First-principles data

* a-InGaO (In:Ga = 1:5), Ga atom (with a share of the trapped electrons; neighbours O at 1.89, 1.95 and 1.98 Å; nearest metal Ga at 2.59 Å; 1.41 Å from the defect) at an O vacancy (charge 0; the missing O was bonded to 3 Ga; nearest metals Ga at 1.4 Å, Ga at 1.6 Å, Ga at 2.8 Å, Ga at 3.2 Å and Ga at 3.4 Å): r²SCAN (remark: a learned potential made the glass) sphere-projected s population difference for the same atom (defective minus defect-free) 0.14
* the gas-phase dissociative electron attachment e⁻ + Ti(CH2Ph)Cl3 → Ti(CH2Ph)Cl2⁻ + Cl: B2GP-PLYP-D3(BJ)//ωB97X-D3(BJ) (remark: not checked against measurements) thermochemical reaction threshold ΔE(0 K) 2.73 eV